Simulation summary

| Crystal | Symmetry | Theory | Result |
|---|---|---|---|
| Ti2O3(CNO)2 | P-1 | r2SCAN+rVV10 | static dielectric constant 23 |
| In1 O14 P4 Sb1 | No. 33 | r2SCAN+rVV10 | calculated Eg 4.2 eV |
| Li4 Mg2 N2 O1 | No. 164 | r²SCAN | magnetic moment per atom 0.0 μ_B/atom |
| Cl3 Cu1 La3 | No. 221 | r²SCAN | magnetic moment per atom 0.0 μ_B/atom |